Crystal  Symmetry  Method  G0W0-BSE energy of the first direct exciton [eV]  Computed exciton binding energy E_b accounted for in the optical band gap [eV]
Sc2In4O9  P-3c1  G0W0 with the Bethe-Salpeter equation (from r²SCAN)  4.26  0.23